Crystal; Space group; System; Theory; Remark; ⁹¹Zr isotropic hyperfine coupling constant [MHz]
monoclinic zirconium dioxide; P21/c, monoclinic; Os at the Zr position, charge -1, spin 1/2, about C1 symmetry, nucleus: Zr with 7 O at 2.04 to 2.29 Å, 3.34 Å from the atom with the most spin; PBEsol on HSE06 geometries; "hardly checked against measurements for such a metal; the isotropic part is numerically unsure by about 3 MHz; the isotropic part lacks core polarization"; -13.0
HfZrO4; Pc; N on O's site next to Ti on Hf's site, polar orthorhombic phase, Hf and Zr in alternate (001) planes, charge 0, spin 1/2, on the O site with 2 Hf and 1 Zr at a mean 2.11 Å, about C1 symmetry, nucleus: Zr with 6 O at 2.02 to 2.27 Å and 1 N at 2.29 Å, 2.29 Å from the atom with the most spin; DD-PBE0 on HSE06 geometries; "hardly checked against measurements for such a metal; this charge is never the stable one; the isotropic part is numerically unsure by about 3 MHz; the isotropic part lacks core polarization"; 7.39